Computed values

Calculations on V2C (Pbcn) (at 600 K) with r2SCAN yield a 100 × F_cubic/F_harmonic at classical thermal displacements of 17, a four-phonon percentage of the total scattering rate of heat-carrying phonons of 13 and a coherence contribution to lattice thermal conductivity in percent of 1.